First-principles data

PW91 predicts that AgCuBr2 [P3m1] (+1.5% biaxial strain in the (0001) plane) has a direction-averaged hole mass mh (harmonic mean) of 0.543 m_e. rSCAN predicts that LuAlO3 [R3c] (+1.6% biaxial strain in the (0001) plane) has a direction-averaged hole mass mh (harmonic mean) of 0.910 m_e. PBEsol gives carborundum [No. 156] a direction-averaged hole mass mh (harmonic mean) of 0.567 m_e. Measurements on SiC (α, hexagonal, P63mc) find a hole mass of 1 m_e. WC gives rhombohedral barium titanium oxide (+1.6% equibiaxial strain in (10-10), other strain components zero) (remark: doubtful) a direction-averaged hole mass mh (harmonic mean) of 1.335 m_e. rev-vdW-DF2 gives α-mercury(I) molybdate (+2.4% strain along the [001] axis, no transverse cell relaxation) a direction-averaged hole mass mh (harmonic mean) of 0.574 m_e, a total energy per atom referenced to zero strain of 2.479 meV/atom and a longitudinal stress in uniaxial tension (+) or compression (−) of 2.328 GPa. GFN1-xTB (tight binding) predicts that brookite titania [No. 61] ((010) plane strained biaxially by -1.6%) has a direction-averaged hole mass mh (harmonic mean) of 4.730 m_e, a total energy per atom referenced to zero strain of 3.975 meV/atom and a mean in-plane stress (negative in compression) of -4.227 GPa. In the lab, unstrained TiO2 (anatase, I41/amd) shows a hole mass of 0.8 m_e (298 K). r²SCAN gives CaMgGe [F-43m] a direction-averaged hole mass mh (harmonic mean) of 0.964 m_e, a Hill shear modulus of 31.62 GPa, an isotropic Young's modulus in the Voigt–Reuss–Hill (VRH) scheme of 76.93 GPa, an elastic tensor component C11 of 103.6 GPa and an elastic tensor component C12 of 16.08 GPa. r²SCAN+rVV10 predicts that Pb3HgTe4 [No. 160] has a direction-averaged hole mass mh (harmonic mean) of 0.412 m_e. PBEsol gives cadmium(II) sulfide [No. 36] a direction-averaged hole mass mh (harmonic mean) of 0.315 m_e. In experiments on CdS (P63mc), the hole mass is 0.8 m_e (density-of-states). SCAN gives paraelectric LN a direction-averaged hole mass mh (harmonic mean) of 1.878 m_e. PBEsol predicts that K3NbO8 [No. 121] (+2% equibiaxial strain in (110), other strain components zero) (remark: doubtful) has a direction-averaged hole mass mh (harmonic mean) of 3.809 m_e. vdW-DF gives Sr2HfSnO6 [No. 87] (-3% [110] uniaxial strain) (remark: doubtful) a direction-averaged hole mass mh (harmonic mean) of 2.117 m_e. PBEsol gives Na2TaNbO6 [No. 146] (remark: doubtful) a direction-averaged hole mass mh (harmonic mean) of 3.245 m_e. GFN1-xTB (tight binding) predicts that Ti3GeO8 [No. 8] ((100) plane strained biaxially by +1.5%) (remark: doubtful: it relaxed to a cell whose proportions differ from the given one's by over 8%) has a direction-averaged hole mass mh (harmonic mean) of 1.067 m_e, a total energy per atom referenced to zero strain of 3.129 meV/atom and a mean in-plane stress (negative in compression) of 3.306 GPa. PBEsol gives Hf2ZrGeO8 [Cm] (on the lattice of Hf2TiGeO8) (remark: doubtful) a direction-averaged hole mass mh (harmonic mean) of 4.460 m_e. TASK gives Zr3Se2S4 [No. 2] ((001) plane strained biaxially by +0.5%) a direction-averaged hole mass mh (harmonic mean) of 0.831 m_e.